Compound; Case; Theory; Remark; Result
amorphous InGaZnO4 of low density (4.75 g/cm³); O atom (bonded to 2 In, 1 Ga and 1 Zn at 1.92 to 2.16 Å), defect-free, quenched sample 5; DFT-r2SCAN; "such values missed their lab check; a learned potential made the glass"; "¹⁷O quadrupolar coupling constant C_Q -1.75 MHz; η_Q 0.71"
amorphous In-Ga-Zn oxide (In:Ga:Zn = 4:2:3); "O atom (neighbours Ga at 1.81 Å (which has 4 O), Zn at 1.92 Å (4 O), In at 2.23 Å (5 O); 3.45 Å from the defect) at an O vacancy (charge 0; the missing O was bonded to 2 In and 2 Zn; nearest metals In at 1.7 Å, In at 2.2 Å, Zn at 2.2 Å, Zn at 2.6 Å and In at 3.4 Å)"; DFT-r2SCAN; "such values missed their lab check; a learned potential made the glass"; "¹⁷O quadrupolar coupling constant C_Q 5.13 MHz; η_Q 0.15"
non-crystalline Ga2O3; "O atom (bonded to 3 Ga; 3.30 Å from the defect) at an O vacancy (charge 0; the missing O was bonded to 2 Ga; nearest metals Ga at 1.3 Å, Ga at 1.6 Å, Ga at 3.0 Å, Ga at 3.5 Å and Ga at 3.7 Å)"; LAK on r²SCAN geometries; "such values missed their lab check; a learned potential made the glass; includes a lasting rearrangement of the glass"; ¹⁷O quadrupolar coupling constant C_Q 3.51 MHz
amorphous oxide with a metal composition of In:Ga:Zn = 3:1:1; "O atom (bonded to 2 In and 1 Ga; 2.95 Å from the defect) at an O vacancy (charge 0; the missing O was bonded to 3 In and 1 Ga; nearest metals In at 2.1 Å, In at 2.1 Å, Ga at 2.2 Å, In at 2.4 Å and In at 2.6 Å)"; HSE06 on r²SCAN geometries; "such values missed their lab check; a learned potential made the glass; it may ionize in a larger cell"; ¹⁷O quadrupolar coupling constant C_Q 4.09 MHz